Computed values

crystal	space group	system	method	remark	result
RhKF₆	R3̄	pressurized to 10 GPa	PET-OMat-S (machine-learned potential)	without LO-TO splitting	highest zone-center phonon 641 cm⁻¹
ordered CdSn₀.₅Si₀.₅P₂	I4̄	under biaxial strain of -1.2% in the (110) plane	r2SCAN	without LO-TO splitting	highest zone-center phonon 469 cm⁻¹
ordered FrRb₃Te₀.₅Se₁.₅	Fmm2	-	PET-MAD-S 1.6 (machine-learned potential)	-	formation energy -1.2 eV per atom
delafossite CuLaO₂	R3̄m	+2.4% (0001) biaxial strain, out-of-plane dimension fixed	PBEsol+U	-	lowest optical phonon at the zone centre (negative if imaginary) 109.7 cm⁻¹
Rh₄TiMg₃	P4/mmm	-	r2SCAN	-	lattice constant a 4.339 Å; lattice constant c 6.202 Å; density 7.573 g/cm³; mean distance to the nearest neighbour 2.653 Å
ordered Zr₀.₅Ti₁.₅N	Imma	pressurized to 4 GPa	r2SCAN+D3(BJ)	-	volume 13 Å³ per atom
LiAuTe	F-43m	-	optB88-vdW	without LO-TO splitting	highest zone-center phonon 235 cm⁻¹
BiSbAlS₄Br	Cm	under biaxial strain of -2.4% in the (001) plane	HSE06+D3(BJ)	without LO-TO splitting	highest zone-center phonon 371 cm⁻¹
ordered CsNa₁.₅Li₀.₅P	Pm	-	SG4	-	volume 30 Å³ per atom
InTlFr₂Br₆	Fm3̄m	-	HSE06	-	calculated band gap 2.7 eV
Hg₂Cd₄S₃TeSe₂	Cm	under biaxial strain of -2.4% in the (001) plane	TPSS	-	calculated band gap 0.0 eV
Mg2AgAlSe4	I-42m	-	PBEsol	without LO-TO splitting	highest zone-center phonon 350 cm⁻¹
CuHf2Sb3	P-4m2	-	r2SCAN	-	formation energy -0.4 eV per atom
ZnPdV₄	P4/mmm	-	HSE06	-	lowest optical phonon at the zone centre (negative if imaginary) 59.73 cm⁻¹
TaRh2B4	Immm	+1.5% uniaxial strain along [001]	r2SCAN+D3(BJ)+SOC	-	volume 9 Å³ per atom
D022 niobium trialuminide	I4/mmm	-	OFR2	-	density of states within about 0.2 eV of the Fermi level 0.150 states/eV per atom; mean Fermi velocity 2.910 10⁵ m/s